Simulation summary

crystal & space group & case & functional & remark & result & observed \\
\hline
3R-CuAlO$_{2}$ & - & - & DFT (r2SCAN) & - & Fröhlich coupling constant α for electrons 0.930; stabilisation energy of the electron polaron 78 meV; electron polaron effective mass 0.89 m0; hole–LO-phonon Fröhlich coupling α$_{h}$ 2.08; polaron binding energy E$_{p}$ (holes) 182 meV; average ħω_LO 85 meV & - \\
MgZn$_{2}$F$_{6}$ & P4$_{2}$/mnm, no. 136 & holes & r²SCAN+SOC & - & largest ratio of power factor to scattering time at room temperature 28 ×10¹⁰ W/(m K² s); largest ratio of power factor to scattering time at 600 K 39 ×10¹⁰ W/(m K² s); largest ratio of power factor to scattering time at 900 K 41 ×10¹⁰ W/(m K² s) & - \\
KBa4Sb3O & I4/mcm & - & r²SCAN+SOC & The undoped crystal's own electrons and holes change the coefficient by 10 μV/K or more up to 10¹⁸ per cm³ at 900 K, and the second set's often at heavier doping and lower temperature too. Those values hang on the gap, and on giving electrons and holes the same relaxation time. r2SCAN usually makes a gap too narrow. HSE06 gives these bands a gap of 1.59 eV & Seebeck tensor component S$_{aa}$ at 600 K without doping -782 uV/K; Seebeck tensor component S$_{aa}$ at 900 K without doping -575 uV/K; undoped c-axis Seebeck coefficient at 600 K -490 uV/K; undoped c-axis Seebeck coefficient at 900 K -373 uV/K & - \\
TlP$_{5}$ & Pmc2$_{1}$, no. 26 & - & DFT (r2SCAN) & - & average on-site force constant of Tl 24 N/m; average on-site force constant of P 184 N/m & - \\
Ca$_{5}$Al$_{2}$P$_{6}$ & Pbam, no. 55 & - & r²SCAN+SOC & The undoped crystal's own electrons and holes change the coefficient by 10 μV/K or more up to 10¹⁹ per cm³ at 900 K, and the second set's often at heavier doping and lower temperature too. Those values hang on the gap, and on giving electrons and holes the same relaxation time. r2SCAN usually makes a gap too narrow. HSE06 gives these bands a gap of 1.19 eV & S$_{undoped}$(600 K) -72 uV/K; S$_{undoped}$(900 K) -21 uV/K & - \\
Cu2ZnSiTe3S & Cm & - & DFT (r2SCAN) & - & maximum polar-mode LO frequency ω$_{LO}$ 436 cm-1 & - \\
CaMgSn & Pnma, no. 62 & - & r²SCAN+SOC & The undoped crystal's own electrons and holes change the coefficient by 10 μV/K or more up to 10²⁰ per cm³ at 300 K, up to 10²⁰ at 600 K and up to 10²⁰ at 900 K, and the second set's often at heavier doping and lower temperature too. Those values, of which some even have their sign reversed, hang on the overlap, and on giving electrons and holes the same relaxation time. r2SCAN can close a real gap. HSE06 gives these bands no gap & Seebeck tensor component S$_{aa}$ at room temperature without doping 33 uV/K; Seebeck tensor component S$_{aa}$ at 600 K without doping 36 uV/K; Seebeck tensor component S$_{aa}$ at 900 K without doping 29 uV/K; S$_{b}$ (undoped, 300 K) -72 uV/K; S$_{b}$ (undoped, 600 K) -85 uV/K; S$_{b}$ (undoped, 900 K) -83 uV/K & - \\
Ba4YMn3O12 & R-3m, no. 166 & - & r²SCAN+U & may be too low, without LO-TO splitting & phonon cut-off frequency ν$_{max}$ 750 cm-1 & - \\
MgAl2O4 spinel & Fd-3m & electrons & HSE06+SOC & - & thermoelectric power at 600 K and a carrier density of 1e+18 cm⁻³ -462 uV/K; thermoelectric power at 600 K and a carrier density of 1e+19 cm⁻³ -267 uV/K; thermoelectric power at 600 K and a carrier density of 1e+20 cm⁻³ -102 uV/K & - \\
α-Sn$_{2}$P$_{2}$O$_{7}$ & - & - & DFT (r2SCAN) & - & energy above the ground-state hull 16 meV/atom; E$_{coh}$ per atom 5.06 eV/atom; mass density 4.02 g cm⁻³; formation enthalpy with spin-orbit coupling -2.039 eV/atom & Sn2P2O7 (phase not stated): density = 4.009 g/cm³ (amorphous powder) \\
CdP$_{2}$ & I4$_{1}$22, no. 98 & - & DFT (r2SCAN) & - & position of the strongest Raman peak 398 cm-1; strongest Raman peak area as % of total spectral area 36; Raman efficiency (strongest line) 1500 ×10⁻⁹ per cm per sr; Raman efficiency summed over all modes 4100 ×10⁻⁹ per cm per sr; ⟨ε$_{∞}$⟩ 9.92 & CdP2 (tetragonal): electronic permittivity = 7.7 (single crystal, along c, 300 K, infrared reflectivity oscillator fit) \\
ordered MoSe$_{0.5}$S$_{1.5}$ & P3m1, no. 156 & at T = 600 K & r²SCAN+rVV10 & - & cutoff frequency for 50% of the phonon heat transport in 100 nm grains 112 cm-1; cutoff frequency for 90% of the phonon heat transport in 100 nm grains 172 cm-1 & - \\
Li$_{3}$DySb$_{2}$ & P$\bar{3}$m1, no. 164 & conduction electrons & r²SCAN+SOC & The undoped crystal's own electrons and holes change the coefficient by 10 μV/K or more up to 10²⁰ per cm³ at 300 K, up to 10²⁰ at 600 K and up to 10²⁰ at 900 K, and the second set's often at heavier doping and lower temperature too. Those values hang on the overlap, and on giving electrons and holes the same relaxation time. r2SCAN can close a real gap. In the DFT code and without spin-orbit coupling, HSE06 gives these bands a gap of 0.12 eV & thermoelectric power at 600 K and a carrier density of 1e+18 cm⁻³ -36 uV/K; thermoelectric power at 600 K and a carrier density of 1e+19 cm⁻³ -48 uV/K; thermoelectric power at 600 K and a carrier density of 1e+20 cm⁻³ -115 uV/K; thermoelectric power at 600 K and a carrier density of 1e+21 cm⁻³ -79 uV/K & - \\
Cu(BF4)F & C2/c & - & DFT (r2SCAN) & - & nearest-neighbour B–F distance 1.39 Å; nearest-neighbour Cu–F distance 1.84 Å & - \\
scheelite-type UGeO$_{4}$ & - & - & r²SCAN+U and HSE06 & - & ε$_{s}$ 23.3 & - \\
SrIn2Se2S2 & Cccm & - & r²SCAN+rVV10 & - & phonon cut-off frequency ν$_{max}$ 349 cm-1; mean vibrational frequency 155 cm-1; first-moment Debye temperature 297 K; largest gap in the phonon spectrum 34 cm-1; ZPE 28.8 meV/atom; mass-specific isochoric heat capacity at 298 K 0.305 kJ/(kg K) & - \\